Calculated properties

| compound | symmetry | functional | result |
|---|---|---|---|
| Am1 O6 Ra2 Sb1 | R-3m | r2SCAN | sizes of spin moments (with spin-orbit coupling, Am) 5.18 μB; net spin moment (with spin-orbit coupling) 5.82 μB per formula unit |
| Au1 Fe1 Pd1 Pt1 | P4mm | r2SCAN | sizes of spin moments (with spin-orbit coupling, Fe) 3.41 μB; sizes of spin moments (with spin-orbit coupling, Pd) 0.28 μB; sizes of spin moments (with spin-orbit coupling, Pt) 0.35 μB; net spin moment (with spin-orbit coupling) 3.95 μB per formula unit |